{"formula": "monoclinic HfO2", "sg": "P21/c", "case": "Sc on Hf's site next to interstitial Cu, net spin 1 μB at charge +1 and 0 μB at charge 0", "xc": "HISS", "remark": "such barriers missed their lab check, and real ones can be far lower", "height of the crossing point above the initial-state minimum in the configuration coordinate diagram, electron capture at q = +1 [eV]": 1.05, "E_b (Marcus), electron capture, q = +1 [eV]": 0.35}
{"formula": "rutile (titanium dioxide)", "case": "Co(Ti), net spin 2 μB at charge +1 and 1 μB at charge 0", "xc": "DFT-HSE06", "remark": "one charge is never the lowest (negative U); the same atoms are lower as another defect; a real capture probably passes through an excited state; depends on the cell's size; the host also self-traps holes; from an extrapolated curve; such barriers missed their lab check, and real ones can be far lower", "classical barrier for hole capture at charge state 0 (configuration-coordinate diagram) [eV]": 0.12, "hole capture barrier from Marcus theory (initial charge state 0) [eV]": 0.10}